At the r2SCAN level, He diffusing interstitially in IrAl [Pm-3m, cubic] (at the highest-energy saddle point for 3D diffusion, He coordinated by 2 Al and 2 Ir) (remark: the real crystal is probably full of vacancies, unlike this ideal one; rough, from a coarse k-mesh) shows a relaxation volume of 9.3 Å3.
According to optB88-vdW//rev-vdW-DF2, Al(dmap)Cl2(ads) → AlCl2(ads) + dmap(ads) on Al-terminated Ni2Al3(10-11) (dmap: 1-dimethylamino-2-propoxide) (remark: the same calculation in rev-vdW-DF2 missed its lab check; DFT didn't follow the whole path) has a forward activation barrier from the adsorbed reactant of 1.16 eV and an ETS − E(gas-phase reactant) of -1.04 eV.
According to harmonic transition-state theory on RPBE//rev-vdW-DF2, the reaction SiI* + H* → HI* + Si* on Si-terminated NiSi2(111) precovered with 15.6 Si per nm² (lateral cell area: 1.15 nm²) (remark: an adsorbed state may be short-lived; the surface itself rearranges; no saddle, and the path may rise further) has a log10 of the backward rate constant in site⁻¹ s⁻¹ at 300 °C and unit coverages of 9.5.
At the rev-vdW-DF2//r2SCAN+rVV10 level, the reaction Ge-H* + TiCl4 → Ge-Cl* + TiHCl3 (ligand's swap with surface hydrogen) on Ge(100)-(2×1) with H-Ge-Ge-H surface dimers (lateral cell area of 1.28 nm²) (remark: not checked against measurements) shows an energy barrier measured from the adsorbed state of 1.01 eV, an ETS relative to separated reactants of 0.66 eV, a ΔE‡_rev (adsorbed products) of 0.05 eV and an overall reaction barrier, maximum energy rise from any state to a subsequent state, including product desorption of 1.45 eV.
According to PBE0-D3(BJ)/SMD//B3LYP-D4 with no outer waters and a literature proton hydration energy, the ionization of [Mg(C6H6O7)(H2O)3] in water to its conjugate base [Mg(C6H5O7)(H2O)3]⁻ and H⁺ (ligand, in any protonation state: citrate) (remark: the same calculation in ωB97M-V/SMD missed its lab check; the method's mean absolute error on like measurements is 4.1 log units) has a pKa (25 °C) of 6.4.
According to LDA, Y,H-codoped polar orthorhombic HfO2 (Pca2₁) with Y on 6.25% of cation sites and H on 3.12% of anion sites (fully relaxed Hf30Y2O62H2 supercell, one special quasi-random structure) (remark: not checked against measurements) has an a-axis lattice constant of 5.189 Å, a b-axis length of 4.991 Å and a unit-cell dimension along the c axis of 5.018 Å.
According to LAK on r2SCAN geometries, a Ga atom (neighbours O at 1.82, 1.82, 1.90 and 1.92 Å; nearest metal Ga at 2.65 Å; 3.52 Å from the defect) at an O vacancy (charge +2; the missing O was bonded to 2 Ga and 1 Zn; nearest metals Ga at 2.0 Å, Zn at 2.1 Å, Zn at 2.7 Å, Ga at 3.2 Å and Ga at 3.2 Å) in a-InGaZnO (In:Ga:Zn = 2:3:1) (remark: such values missed their lab check; a learned potential made the glass; includes a lasting rearrangement of the glass) has a ⁷¹Ga C_Q of 19.2 MHz and an electric field gradient asymmetry parameter of 0.15.
At the PBEsol on r2SCAN geometries level, vacancy-assisted Fe migration in Mo2C (dimolybdenum carbide) [Pbcn, orthorhombic] (replacing molybdenum, paired with a molybdenum vacancy, axes a < c < b, rich limits from the pure elements or spontaneous vacancy formation, competing compounds not considered) (remark: the same calculation in r2SCAN missed its lab check; diffusion in real samples may be far faster) shows a diffusion activation energy at the equilibrium vacancy concentration under Mo-rich conditions of 5.26 eV and a diffusion activation energy at the equilibrium vacancy concentration under C-rich conditions of 4.95 eV.
According to TASK, a Ge vacancy near the interface of HfO2/SiO2 on Si0.75Ge0.25(001) pseudomorphically strained to Si (interface 4 (SiO2 at the lower (001) face of Si0.75Ge0.25), 3.1 Å into Si0.75Ge0.25, bonded to 2 Ge + 2 Si) (remark: one site in one model; shallow levels aren't counted) has a stable charge state at the VBM of Si0.75Ge0.25 of 0.00 e and a stable charge state for the Fermi level at the Si0.75Ge0.25 conduction band minimum of -2 e.
At the ωB97M-V/C-PCM//B3LYP-D4 level, aqueous H2O2 with HF oxidizing the Ge-Ge bond of the germanium model cluster Ge(OH)3-GeH3 (+3 explicit H2O, [preassociated etchant] = 1 M, stepwise oxidation) (remark: this method missed its lab check; the change with temperature is unreliable; B3LYP-D4 and ωB97M-V disagree, so the saddle may be misplaced; ωB97M-V's barriers for Ge and SiGe are far above those from measured etch rates) shows a log10 of the reaction rate per bond in 1/s from the Eyring equation at 80 °C with the preassociated etchant complex at 1 M of -5.5.
At the PBEsol level, a foreign Au atom on the (111) crystal face of Cu (copper) [Fm-3m, cubic] (substitutional Au in the topmost Cu layer midway between close-packed steps (type B, triangular microfacet), Au–Au spacing 7.6 Å in the step direction, unreconstructed vicinal (332) with 11.7 Å terraces) shows a Δz above the unrelaxed top layer of the terrace of 0.16 Å and a shortest Au-Cu interatomic distance of 2.57 Å.
According to RPBE//rev-vdW-DF2, the reaction Si2Cl6* → 2 SiCl3* on Si-terminated IrSi(011) (axes b < a < c) precovered with 7.6 Si per nm² (1.57 nm² cell) (remark: only an estimate, as no saddle converged) has an ETS − E(gas-phase reactant) of 1.86 eV.